Simulation summary

1. LiTlCdO3 (P21/m): DFT (r2SCAN) field gradient Vzz (Cd) -2.87 ×10²¹ V/m², field gradient's asymmetry (Cd) 0.69
2. Ca2PdIn3 (Pmm2): DFT (r2SCAN) field gradient Vzz (Pd) 6.63 ×10²¹ V/m², field gradient's asymmetry (Pd) 0.70, quadrupole coupling size (Pd) 106 MHz, highest NQR line (Pd) 29.4 MHz
3. Bi2RuO5 (P21/c): DFT (r2SCAN) field gradient Vzz (Ru) 15.1 ×10²¹ V/m², field gradient's asymmetry (Ru) 0.38, quadrupole coupling size (Ru) 168 MHz, highest NQR line (Ru) 49.0 MHz
4. Sc3SbS (C2/c): DFT (r2SCAN) field gradient Vzz (Sb) 9.94 ×10²¹ V/m², field gradient's asymmetry (Sb) 0.21, quadrupole coupling size (Sb) 130 MHz, highest NQR line (Sb) 38.8 MHz